Calculated properties

Calculations on Rb2Bi2Co2O7 (C2/m) with DFT (r2SCAN) yield a largest spin moment on one atom of 2.870 μB.

With DFT (r2SCAN), we obtain for ordered Mg0.5Zn0.5Sn2O5 (Amm2, No. 38) a volume of 13.0 Å³/atom.

With hybrid DFT (HSE06), we obtain for ordered W0.5Mo0.5SeTe (P-6m2, No. 187) a calculated band gap of 0.72 eV.

In the lab, PbFe0.5Nb0.5O3 (alloy, rhombohedral perovskite, R3) shows an ordered moment of 2.55 μB (polycrystal, for Fe, 4.2 K, neutron diffraction). With HSE03, we obtain for Pb2FeNbO6 (P4/mmm) a largest spin moment on one atom of 4.253 μB.